Cu2MgSiTe3S [No. 8] / r2SCAN+rVV10 and r2SCAN / elastic constant C44: 33.0 GPa / elastic constant C55: 33.7 GPa / elastic constant C66: 15.6 GPa / elastic constant C15: -0.1 GPa / elastic constant C25: -0.1 GPa / elastic constant C35: -1.2 GPa